Q: What does r²SCAN give for SrGeF6 in P42/m?
A: The density is 4.25 g/cm3 and the formation energy ΔE_cp relative to the most competing phases is 19 meV atom⁻¹.

Task: estimate the r2SCAN+rVV10 result for Li2BiTaO6 in P2/c, no. 13.
Answer: density 7.24 g/cm3, formation energy ΔE_cp relative to the most competing phases 45 meV atom⁻¹ and cohesive energy 5.25 eV per atom

Task: estimate the r²SCAN result for a (20-1)-oriented Ag4In4(TeO4)(SO4)7 surface in Cm, no. 8.
Answer: surface energy γ 0.39 J/m²

Task: estimate the r²SCAN result for the (001) surface of LaReOsSi2 in I-4m2.
Answer: work function 2.18 eV

Task: estimate the HSE result for Li5NbO5 in C2/m.
Answer: computed E_gap 4.63 eV

Q: What does r2SCAN+rVV10 give for La3ZnGaS7 in P63, no. 173?
A: The magnetic moment per atom is 0.00 μB per atom.

Q: What does r²SCAN give for Ta7Te4Se9 in R3, no. 146?
A: The shear modulus is 37 GPa and the modulus of elasticity is 91 GPa.

Task: estimate the r2SCAN+rVV10 result for B9C2N9 in P-6m2, no. 187.
Answer: atomic volume 8.8 Å^3/atom

Task: estimate the r²SCAN result for the (001) surface of Mg16Hf15TiN32 in P-4m2.
Answer: surface energy γ 1.38 J/m²

Task: estimate the r²SCAN result for La3Ti2N6 in I4/mmm.
Answer: atomic volume 14.6 Å^3/atom

Task: estimate the HSE result for ScHf4TaO12 in P21212.
Answer: ΔH_f -3.51 eV per atom

Q: What does r2SCAN+U+rVV10 give for Cu7O8 in C2/m?
A: The atomic volume is 10.5 Å^3/atom.